Calculated properties

DFT-LDA run on CdSnAs2 (R-3m) finished: density of states within about 0.2 eV of the Fermi level = 0.537 states/eV per atom, mean Fermi velocity = 8.076 10⁵ m/s, shear modulus (Hill average) = 31.72 GPa, Young's modulus (Hill average) = 83.62 GPa, energy relative to the I-42d structure = 99.46 meV/atom, Poisson's ratio (Hill average) = 0.318; vs expt.: CdSnAs2 (I-42d): Young's modulus 75 GPa
r2SCAN meta-GGA run on tetragonal SiGe5 (I-4m2, #119) (remark: without LO-TO splitting) finished: highest zone-center phonon = 403 cm⁻¹
GFN1-xTB (tight binding) run on In3P2As (Cm), Cm order with 39% unlike pairs finished: energy relative to the Cm order with 50% unlike pairs = 3.239 meV/atom
revTPSS run on Ti2NbN3 (P-3m1) (remark: doubtful: it includes the strain energy of another functional's geometry) finished: formation energy = -1.5 eV per atom